| Compound | Case | Theory | Mean electron mass [m_e] |
|---|---|---|---|
| higher manganese silicide Mn₄Si₇ | - | HISS | 1.26 |
| Sb₂SeS₂ | sheet, +3% biaxial strain in its plane | r2SCAN | 0.24 |